{"formula": "rhombohedral VMo6", "sg": "R-3m, no. 166", "xc": "HSE12s", "computed VBM–CBM gap [eV]": 0.00}
{"formula": "orthorhombic SiTe2", "sg": "Ibam, no. 72", "xc": "HSE06+D3", "computed VBM–CBM gap [eV]": 1.14}